First-principles data

crystal  symmetry  system  theory  remark  ionization energy [eV]  expt.
WSTe  -  v_S⁰ center in a sheet, cell size N_atoms = 36  DFT-PBE  doubtful  4.12  -
BiRbO2(001) surface  C2/c  slab thickness = 7.6 Å  hybrid DFT (HSE06)  -  5.05  -
Mo2WS4Se2  Cm  2D sheet, 1 ML  HSE06@PBE  -  5.75  -
corundum-type In2O3  R-3c  (0001) surface, 12.3 Å film  DFT (r2SCAN)  -  6.40  In2O3 (Ia-3): ionisation energy = 8.15 eV
LiGaS2  Pna21  (010) surface, 11.8 Å film  optB88-vdW  -  6.60  -
CsI3  Pnma  (001) surface, 10.5 Å film  hybrid DFT (HSE06)  -  6.75  -
NbNaCl6  P2_1/c  2D sheet, 2L  HSE06@PBE  -  8.59  -
Bi2Te3  R-3m  sheet, 3 layers  vdW-DF-cx  -  5.02  Bi2Te3 (R-3m): ionisation energy = 5.3 eV (photoemission threshold)
Li4NCl(11-20) surface  R-3m  slab thickness = 5.4 Å  DFT-PBEsol  -  3.02  -
WSSe  R3m  2D sheet, 1 ML  SCAN  doubtful  6.00  -
HgCdSTe(11-20) surface  P3m1  slab thickness = 4.4 Å  hybrid DFT (HSE06)  -  6.09  -
CdSb(010) surface  Pbca  slab thickness = 4.1 Å  vdW-DF-cx  -  4.46  -